DFT results

compound	symmetry	system	theory	result
WVTi	P4/nmm	-	vdW-DF2	DOS within ~0.2 eV of EF 1.663 states/eV per atom
GaZnY	P63mc	at p = 4 GPa	LDA (VWN)	DOS within ~0.2 eV of EF 0.163 states/eV per atom
Zr2CO	R-3m	-	HSE06	DOS within ~0.2 eV of EF 0.231 states/eV per atom; average Fermi velocity 7.483 10⁵ m/s; shear modulus (VRH average) 125.2 GPa; polycrystalline Young's modulus (Hill) 314.2 GPa; elastic tensor component C11 396.7 GPa; elastic tensor component C12 142.3 GPa
Rh2NbW3	Fmm2	-	PBEsol	DOS within ~0.2 eV of EF 1.012 states/eV per atom; free-carrier plasma energy averaged over all directions 3.866 eV; ρ × λ (directional average) 10.99 10⁻¹⁶ Ω m²
Ti2SiSb3	P-4m2	-	HISS+SOC	DOS within ~0.2 eV of EF 0.263 states/eV per atom
AlCuLu	P63/mmc	-	r2SCAN	DOS within ~0.2 eV of EF 0.496 states/eV per atom; free-carrier plasma energy averaged over all directions 5.706 eV; ωp (basal plane) 4.746 eV; unscreened plasma frequency along c 7.256 eV; ρ × λ (directional average) 10.86 10⁻¹⁶ Ω m²; (ρλ)_ab 15.28 10⁻¹⁶ Ω m²
Nb2PdS4Se2	C2/m	uniaxially strained by +0.5% along [010]	vdW-DF-cx	DOS within ~0.2 eV of EF 0.171 states/eV per atom
Ru2YMg2	I4/mmm	-	HSE06	DOS within ~0.2 eV of EF 0.415 states/eV per atom; spin polarization around the Fermi energy -34.85 %; elastic tensor component C11 75.43 GPa; elastic tensor component C12 93.28 GPa; elastic tensor component C13 58.40 GPa; elastic tensor component C33 114.2 GPa